Simulation summary

Calculations on a Ga atom (bonded to 3 O and 1 H; to 4 O without the defect; 1.80 Å from the defect) at an O vacancy holding one H (charge +1; as H on metal; the missing O was bonded to 2 Ga and 1 Zn; nearest metals Ga at 1.9 Å, Ga at 1.9 Å, Zn at 2.3 Å, Zn at 3.6 Å and Zn at 3.7 Å) in amorphous In-Ga-Zn-O (In:Ga:Zn = 1:4:1) with HSE06 on r2SCAN geometries (remark: such values missed their lab check; a learned potential made the glass) yield a quadrupole coupling C_Q of ⁷¹Ga of -29.0 MHz.
With r2SCAN, we obtain for a Ga atom (bonded to 4 O; to 5 O without the defect; 2.47 Å from the defect) at an O vacancy (charge 0; the missing O was bonded to 4 Ga; nearest metals Ga at 1.2 Å, Ga at 1.7 Å, Ga at 2.2 Å, Ga at 2.5 Å and Ga at 3.5 Å) in Ga2O3 in the amorphous state (remark: such values missed their lab check; a learned potential made the glass) a quadrupole coupling C_Q of ⁷¹Ga of -22.5 MHz and a field-gradient asymmetry η of 0.64.
Calculations on a Ga atom (bonded to 4 O; 3.92 Å from the defect) at interstitial H (charge -1; as a hydroxyl; nearest metals Ga at 2.2 Å, Zn at 2.5 Å, Ga at 2.5 Å, Ga at 2.7 Å and Ga at 3.1 Å) in gallium zinc oxide (amorphous, 5 Ga per 1 Zn) with LAK on r2SCAN geometries (remark: such values missed their lab check; a learned potential made the glass; metals trap two of the electrons; includes a lasting rearrangement of the glass) yield a quadrupole coupling C_Q of ⁷¹Ga of -16.6 MHz.
Calculations on a Ga atom (bonded to 4 O; 3.94 Å from the defect) at interstitial H (charge -1; as a hydroxyl; nearest metals Ga at 2.5 Å, Zn at 2.5 Å, Zn at 2.5 Å, Zn at 2.6 Å and Ga at 2.7 Å) in gallium zinc oxide (amorphous, 2 Ga per 1 Zn) with r2SCAN (remark: such values missed their lab check; a learned potential made the glass; metals trap two of the electrons; includes a lasting rearrangement of the glass) yield a quadrupole coupling C_Q of ⁷¹Ga of -22.4 MHz and a field-gradient asymmetry η of 0.47.
With HSE06 on r2SCAN geometries, we obtain for a Ga atom (bonded to 4 O; 2.57 Å from the defect) at interstitial H (charge -1; as a hydroxyl; nearest metals Ga at 2.6 Å, Ga at 2.6 Å, Ga at 2.8 Å, Ga at 2.8 Å and In at 3.0 Å) in amorphous In-Ga oxide (In:Ga = 1:5) (remark: such values missed their lab check; a learned potential made the glass; the structure isn't a minimum in HSE06; metals trap two of the electrons, and in HSE06 such forms are almost never as stable as charge +1; includes a lasting rearrangement of the glass) a quadrupole coupling C_Q of ⁷¹Ga of 16.4 MHz.